Simulation summary

| formula | symmetry | theory | K_0 [GPa] |
|---|---|---|---|
| Cs2NaLi2Br5 | P-1 | PET-OMat-S (machine-learned potential) | 8 |
| MgZn3Se4 | Cm | PBEsol | 59 |
| Cd2Be2SeTe3 | P3m1, no. 156 | r2SCAN | 48 |
| LuSbO3 | R3m, no. 160 | r2SCAN | 78 |